Calculated properties

Formula, Space group, System, Method, Remark, Result
"Sc-alloyed GaN in the layered hexagonal phase (layers held flat, 41.7% Sc on cation sites, ordered in full columns along c)", -, "stress-free, Ga28Sc20N48 cell", DFT (LDA), not checked against measurements, relative energy with respect to the wurtzite phase 124.1 meV per formula unit
"SiO₂ (amorphous, Si-CH₃ coverage 4.1 nm⁻²)", -, "etch step (*O)2Si(CH3)2 + HF(g) + H2O(g) → (*O)2SiF(CH3) + CH4(g) + H2O(g) (HF replacing CH3, with H2O as the proton's relay), at the Si that starts bonded to O at 1.64, O at 1.65, C at 1.84 and C at 1.85 Å, whose 1.85 Å bond breaks, 1.45 nm² cell", r2SCAN+rVV10, may include the release of crowding strain; one patch of a glass that a learned potential made; one site of one small amorphous model, "E_HOMO of the reacted slab (E_vac = 0, any gas product removed) -7.76 eV; lowest unoccupied energy level of the slab relative to vacuum after the reaction step and removal of any gaseous product -1.28 eV; Δμ_⊥ per cell (outward positive, post-step minus pre-step surface, any gas product gone) -0.15 e Å"
SiH4 adsorbed on bare β-Mo2N(001), -, "coverage 0.69 per nm², intact", r2SCAN+rVV10, "the surface is metastable, as it has a lower form; at best metastable, as a reacted form is lower in r2SCAN+rVV10", shortest Si(adsorbate)-Mo(surface) bond length 2.66 Å; shortest H(adsorbate)-Mo(surface) bond length 1.89 Å; shortest Si(adsorbate)-N(surface) bond length 1.75 Å; largest change in Si–H bond distance upon adsorption 0.240 Å
rhombohedral TiBaO₃, "R3m, rhombohedral", substitutional B on the Ti site (B_{Ti}), DFT (r2SCAN), -, number of singly occupied orbitals in the +3 charge state 0.0; number of singly occupied orbitals in the +2 charge state 1; number of singly occupied orbitals in the +1 charge state 0.0; number of singly occupied orbitals in the -1 charge state 0.0